First-principles data

With WC, we obtain for HgBi2F8 (C2/m, No. 12) (remark: doubtful: it relaxed to a cell whose proportions differ from the given one's by over 8%; without LO-TO splitting) a highest optical phonon frequency at Γ of 488 cm⁻¹.
Calculations on ScInW2O8 (P-3m1, No. 164) with PET-OMat-S (machine-learned potential) (remark: without LO-TO splitting) yield a highest optical phonon frequency at Γ of 955 cm⁻¹.
Calculations on Ga4PSb3 (Cm) (-0.8% biaxial strain in the (001) plane) with DFT-PBEsol (remark: without LO-TO splitting) yield a highest optical phonon frequency at Γ of 322 cm⁻¹.
Calculations on ZrTe2 (R-3m, No. 166) with HSE06+D3(BJ) (remark: without LO-TO splitting) yield a highest optical phonon frequency at Γ of 234 cm⁻¹.
Calculations on KGaH (R-3m, No. 166) with MACE-MPA-0 (machine-learned potential) (remark: without LO-TO splitting) yield a highest optical phonon frequency at Γ of 1246 cm⁻¹.
With DFT-PBEsol, we obtain for Sr2CuZnO4 (P4/mmm, No. 123) (on the lattice of Ba2CuZnO4) (remark: without LO-TO splitting) a highest optical phonon frequency at Γ of 710 cm⁻¹.
Calculations on Sc4SiGeS2 (I-4m2, No. 119) with DFT-HSE06 (remark: without LO-TO splitting) yield a highest optical phonon frequency at Γ of 341 cm⁻¹.
With EAM (force field), we obtain for Ta4FeCo (I422, No. 97) (+3% shear strain between [110] and [001]) (remark: without LO-TO splitting) a highest optical phonon frequency at Γ of 304 cm⁻¹.
Calculations on NbPt3 (Pm-3m, No. 221) (+1% biaxial strain in the (001) plane, other dimensions held) with CHGNet 0.3.0 (machine-learned potential) (remark: without LO-TO splitting) yield a highest optical phonon frequency at Γ of 98 cm⁻¹.
With DFT-r2SCAN, we obtain for Zn2SnPbSb4 (I-4, No. 82) (at 6 GPa) (remark: without LO-TO splitting) a highest optical phonon frequency at Γ of 239 cm⁻¹.
Calculations on K3Ga3S3Te2Se (P31m, No. 157) (on the lattice of Tl3Ga3S3Te2Se) with r2SCAN+D3(BJ) (remark: doubtful: a control may not isolate what it is meant to, or may not be quite as described; without LO-TO splitting) yield a highest optical phonon frequency at Γ of 266 cm⁻¹.
Calculations on Ga6N3PAs2 (P31m, No. 157) with DFT-PBEsol (remark: without LO-TO splitting) yield a highest optical phonon frequency at Γ of 567 cm⁻¹.
Calculations on CoIrGe2 (Pmn21, No. 31) (-2% uniaxial strain along [010]) with DFT-PBEsol (remark: without LO-TO splitting) yield a highest optical phonon frequency at Γ of 288 cm⁻¹.
Calculations on CoWN2 (P63mc, No. 186) with DFT-PBEsol (remark: not the ground state; without LO-TO splitting) yield a highest optical phonon frequency at Γ of 811 cm⁻¹.
Calculations on Ga2AlBP4 (P3m1, No. 156) (+3% biaxial strain in the (10-10) plane, other dimensions held) with GFN1-xTB (tight binding) (remark: without LO-TO splitting) yield a highest optical phonon frequency at Γ of 603 cm⁻¹.
With PET-OMAD-S+D3(BJ) (machine-learned potential), we obtain for AgAlCl4 (I-4, No. 82) (remark: doubtful: it relaxed to a cell whose proportions differ from the given one's by over 8%; without LO-TO splitting) a highest optical phonon frequency at Γ of 476 cm⁻¹.
Calculations on LaMnCoP2 (I-4m2) (on the lattice of SrMnCoP2) with DFT-PBEsol (remark: without LO-TO splitting) yield a highest optical phonon frequency at Γ of 429 cm⁻¹.
Calculations on Mg2Zn2S3Te (R3m) (+1.5% biaxial strain in the (0001) plane, other dimensions held) with SevenNet-l3i5 (machine-learned potential) (remark: without LO-TO splitting) yield a highest optical phonon frequency at Γ of 342 cm⁻¹.
With SOGGA, we obtain for MnCo (Pmma, No. 51) (at 4 GPa) (remark: without LO-TO splitting) a highest optical phonon frequency at Γ of 340 cm⁻¹.
With DFT-PBEsol, we obtain for RhPdZnAl (P4mm, No. 99) (at 3 GPa) (remark: without LO-TO splitting) a highest optical phonon frequency at Γ of 340 cm⁻¹.
Calculations on NbFe2In (Fm-3m, No. 225) (+1% biaxial strain in the (110) plane) with DFT-PBEsol (remark: without LO-TO splitting) yield a highest optical phonon frequency at Γ of 255 cm⁻¹.
Calculations on Sr2PtO4 (Imma, No. 74) with PET-MAD-S 1.6 (machine-learned potential) (remark: without LO-TO splitting) yield a highest optical phonon frequency at Γ of 615 cm⁻¹.
Calculations on CsCdInBr2Cl4 (C2, No. 5) with DFT-r2SCAN (remark: without LO-TO splitting) yield a highest optical phonon frequency at Γ of 259 cm⁻¹.
With HSE12s, we obtain for Pb3CGe2 (I-4m2, No. 119) (remark: without LO-TO splitting) a highest optical phonon frequency at Γ of 424 cm⁻¹.